First-principles data

| Compound | Symmetry | Case | Functional | Result |
|---|---|---|---|---|
| Pt₈Cu | I4/mmm, #139 | using the Rh₈Cu cell parameters | HSE12 | calculated electronic band gap 0.0 eV |
| TaNb₂Cr₄Mo | Pmmm, #47 | - | WC | electronic density of states near the Fermi level (within about 0.2 eV) 0.671 states/eV per atom |